Mo3Gd2O12 in Pba2, no. 32 by r²SCAN => magnetization M 0.00 μ_B/atom